| Crystal | Space group | Method | Result |
|---|---|---|---|
| K2LiCu3F12 | C2 | r²SCAN | spacing between the uppermost valence band and the next one of like spin 0.01 eV |
| LiLa2OsO6 | P2_1/c | r²SCAN | spacing between the uppermost valence band and the next one of like spin 0.07 eV |
| Gd3CdAlS7 | P6_3 | r²SCAN | spacing between the uppermost valence band and the next one of like spin 0.00 eV |
| Zn2TcBr8 | C2/m | r2SCAN+rVV10 | spacing between the uppermost valence band and the next one of like spin 0.01 eV |
| MnAs2O6 | P-31m | r2SCAN+U | spacing between the uppermost valence band and the next one of like spin 0.01 eV |
| Rb2TiCl4 | I4/mmm | r2SCAN+U+rVV10 | spacing between the uppermost valence band and the next one of like spin 0.01 eV |
| Cs2CuCdCl6 | I4/mmm | r2SCAN+rVV10 | spacing between the uppermost valence band and the next one of like spin 0.26 eV |
| Sr2ZnRhO6 | R-3 | r²SCAN | spacing between the uppermost valence band and the next one of like spin 0.09 eV |
| Sr2Ti2SbAsOF2 | I4mm | r²SCAN | spacing between the uppermost valence band and the next one of like spin 0.05 eV |
| Cs3OsF7 | P4/mbm | r²SCAN | spacing between the uppermost valence band and the next one of like spin 0.00 eV; absolute VBM↑–VBM↓ separation 0.61 eV |
| Rb2HgPdF6 | Fm-3m | r²SCAN | spacing between the uppermost valence band and the next one of like spin 0.76 eV |
| U2H2IBr3 | P3m1 | r2SCAN+rVV10 | spacing between the uppermost valence band and the next one of like spin 0.01 eV |
| Fr3EuF6 | R-3m | r²SCAN | spacing between the uppermost valence band and the next one of like spin 0.00 eV; absolute VBM↑–VBM↓ separation 1.69 eV |
| Tl5CmS4 | C2/m | r2SCAN+rVV10 | spacing between the uppermost valence band and the next one of like spin 0.27 eV |
| Ag2Cr3NbS8 | P2/m | r²SCAN | spacing between the uppermost valence band and the next one of like spin 0.25 eV |
| Y6AgGe2S14 | P1 | r²SCAN | spacing between the uppermost valence band and the next one of like spin 0.01 eV |